With vdW-DF, we obtain for a neutral B vacancy defect (VB) in calcite-type indium borate (40-atom host supercell) a net spin magnetic moment per cell of 3 μB and a maximum spin magnetic moment on a single atom of 0.856 μB. With DFT (LDA), we obtain for a Sb-for-Mg substitution (SbMg) (site 1 of 3) in MgZnO2 [P3m1] (1 of 9 replaced) (remark: doubtful) a net spin magnetic moment per cell of 0.395 μB and a maximum spin magnetic moment on a single atom of 0.074 μB. With DFT (r2SCAN), we obtain for neutral In on the Se site (InSe) in a sheet of In2SeS (36-atom host supercell) (remark: doubtful) a net spin magnetic moment per cell of 0.500 μB and a maximum spin magnetic moment on a single atom of 0.034 μB. Calculations on a neutral O vacancy defect (VO) (5-fold site) in Ba2CoO4 [Pnma] (28-atom host supercell) with LDA+U (remark: not the ground state) yield a net spin magnetic moment per cell of 18 μB and a maximum spin magnetic moment on a single atom of 3.018 μB. With DFT-PBE, we obtain for an In-for-Sn substitution (InSn) in gamma-stannous fluoride (dopant: In, 12.5%) a net spin magnetic moment per cell of 1 μB and a maximum spin magnetic moment on a single atom of 0.860 μB. Calculations on a neutral P vacancy defect (VP) in B4SbP3 [P-43m] (32-atom host supercell) with DFT-PBE yield a net spin magnetic moment per cell of 0.926 μB and a maximum spin magnetic moment on a single atom of 0.033 μB. With hybrid DFT (HSE06), we obtain for a neutral Al-on-P antisite (site 2 of 2) in Al2PAs [R3m] (32-atom cell) (remark: doubtful) a net spin magnetic moment per cell of 2 μB. With DFT-PBE, we obtain for a neutral Ga vacancy defect (VGa) in GaAlNP [P3m1] (36-atom host supercell) (remark: doubtful: the moment doesn't fit the electron count, so bands are partly filled on this k-mesh) a net spin magnetic moment per cell of 0.771 μB and a maximum spin magnetic moment on a single atom of 0.062 μB. With DFT-PBE, we obtain for a neutral O vacancy (next to 1 Al and 1 Nb) in Pb4Al2TaNbO12 [I4/mmm] (40-atom cell) (remark: doubtful) a net spin magnetic moment per cell of 0.222 μB and a maximum spin magnetic moment on a single atom of 0.007 μB. With hybrid DFT (HSE06), we obtain for a neutral Re vacancy defect (VRe) in ReAg2Cl6 [R-3] (36-atom host supercell) (remark: not the ground state) a net spin magnetic moment per cell of 5 μB and a maximum spin magnetic moment on a single atom of 1.963 μB. Calculations on a neutral Sr vacancy defect (VSr) in tausonite (STO) (40-atom host supercell) with DFT-PBE yield a net spin magnetic moment per cell of 0.091 μB and a maximum spin magnetic moment on a single atom of 0.004 μB. With DFT (r2SCAN), we obtain for a B-for-Ge substitution (BGe) in ilmenite-type manganese metagermanate [R-3] (1 of 8 replaced) (remark: doubtful) a net spin magnetic moment per cell of 0.004 μB and a maximum spin magnetic moment on a single atom of 4.487 μB. Calculations on an As-for-Se substitution (AsSe) in a sheet of SnSSe (dopant: As, 14.3%) with DFT (r2SCAN) yield a net spin magnetic moment per cell of 0.981 μB and a maximum spin magnetic moment on a single atom of 0.171 μB. With DFT (r2SCAN), we obtain for a neutral Ba vacancy defect (VBa) in Ba2ZrTiO6 [Fm-3m] (40-atom host supercell) (remark: doubtful: the moment doesn't fit the electron count, so bands are partly filled on this k-mesh) a net spin magnetic moment per cell of 0.667 μB and a maximum spin magnetic moment on a single atom of 0.032 μB. Calculations on a Fe-for-Ga substitution (FeGa) (site 1 of 4) in delta-gallium selenide (dopant: Fe, 12.5%) with PBE+D3(BJ) (remark: doubtful: the moment doesn't fit the electron count, so bands are partly filled on this k-mesh) yield a net spin magnetic moment per cell of 2.187 μB and a maximum spin magnetic moment on a single atom of 1.982 μB. With vdW-DF-cx, we obtain for a neutral Al vacancy (site 2 of 3) in GaAlP2 [P3m1] (36-atom cell) (remark: doubtful) a net spin magnetic moment per cell of 0.122 μB and a maximum spin magnetic moment on a single atom of 0.049 μB. Calculations on a neutral Cd vacancy defect (VCd) in CdInAlO4 [R3m] (28-atom host supercell) with WC yield a net spin magnetic moment per cell of 2 μB and a maximum spin magnetic moment on a single atom of 0.355 μB. With DFT-PBE, we obtain for V substituting for Sn in HfSnSi2O8 [I-4m2] (1 in 4) a net spin magnetic moment per cell of 1 μB and a maximum spin magnetic moment on a single atom of 0.890 μB. With PBE+D3(BJ), we obtain for a Hf-for-Sc substitution (HfSc) in ScAgP2S6 [P-31c] (1 of 4 replaced) (remark: doubtful) a net spin magnetic moment per cell of 0.243 μB and a maximum spin magnetic moment on a single atom of 0.057 μB. Calculations on Hg substituting for In (site 2 of 2) in In5GaN6 [P31m] (1 in 15) with hybrid DFT (HSE06) (remark: doubtful) yield a net spin magnetic moment per cell of 0.250 μB and a maximum spin magnetic moment on a single atom of 0.054 μB. With DFT-PBEsol, we obtain for a neutral Sb vacancy defect (VSb) in SbFeO3 [R3m] (30-atom host supercell) a net spin magnetic moment per cell of 1.032 μB and a maximum spin magnetic moment on a single atom of 3.662 μB. With DFT-PBE, we obtain for a Fe-for-Zn substitution (FeZn) (site 3 of 5) in MgZn5O6 [Cm] (dopant: Fe, 6.67%) (remark: doubtful: the moment doesn't fit the electron count, so bands are partly filled on this k-mesh) a net spin magnetic moment per cell of 4.518 μB and a maximum spin magnetic moment on a single atom of 3.390 μB. With r2SCAN+D3(BJ), we obtain for a P-for-Se substitution (PSe) in Cd3S2Se [I-4m2] (1 of 5 replaced) a net spin magnetic moment per cell of 1 μB and a maximum spin magnetic moment on a single atom of 0.243 μB. With PBE+U, we obtain for a N-for-O substitution (NO) (next to 2 Si) in TiSi2O6 [C222] (dopant: N, 4.17%) a net spin magnetic moment per cell of 1 μB and a maximum spin magnetic moment on a single atom of 0.810 μB. With DFT (r2SCAN), we obtain for a neutral In vacancy defect (VIn) (site 3 of 4) in In4AlPAs4 [Cm] (30-atom host supercell) (remark: doubtful: the moment doesn't fit the electron count, so bands are partly filled on this k-mesh) a net spin magnetic moment per cell of 1.667 μB and a maximum spin magnetic moment on a single atom of 0.212 μB. Calculations on a Sb-for-S substitution (SbS) (site 1 of 4) in Sn3PtS8 [P-1] (1 of 16 replaced) with optB88-vdW (remark: doubtful: the moment doesn't fit the electron count, so bands are partly filled on this k-mesh) yield a net spin magnetic moment per cell of 0.746 μB and a maximum spin magnetic moment on a single atom of 0.150 μB. Calculations on a neutral N vacancy (next to 1 La and 5 Y) in LaY3N4 [Cmmm] (32-atom cell) with DFT-PBEsol (remark: doubtful: the moment doesn't fit the electron count, so bands are partly filled on this k-mesh) yield a net spin magnetic moment per cell of 0.556 μB and a maximum spin magnetic moment on a single atom of 0.021 μB. Calculations on a neutral K vacancy defect (VK) in parascandolaite (potassium magnesium fluoride) (40-atom host supercell) with PBE+D3(BJ) (remark: doubtful) yield a net spin magnetic moment per cell of 0.000 μB and a maximum spin magnetic moment on a single atom of 0.000 μB. With MS2, we obtain for a neutral As vacancy defect (VAs) (site 1 of 2) in Al4PSbAs2 [I-4] (32-atom host supercell) (remark: doubtful) a net spin magnetic moment per cell of 0.333 μB and a maximum spin magnetic moment on a single atom of 0.031 μB. Calculations on a Ru-for-Ga substitution (RuGa) (site 1 of 4) in InGa2AlAs4 [R3m] (1 of 12 replaced) with DFT-PBEsol (remark: doubtful: it relaxed to a cell whose proportions differ from the given one's by over 8%) yield a net spin magnetic moment per cell of 0.877 μB and a maximum spin magnetic moment on a single atom of 0.348 μB. Calculations on a neutral Ba vacancy defect (VBa) (site 2 of 2) in Ba3P4 [Cc] (28-atom host supercell) with DFT-PBEsol (remark: doubtful: the moment doesn't fit the electron count, so bands are partly filled on this k-mesh) yield a net spin magnetic moment per cell of 0.546 μB and a maximum spin magnetic moment on a single atom of 0.049 μB. Calculations on a S-for-Cl substitution (SCl) in Rb2ClI [P4/mmm] (1 of 8 replaced) with DFT (LDA) yield a net spin magnetic moment per cell of 1 μB and a maximum spin magnetic moment on a single atom of 0.755 μB.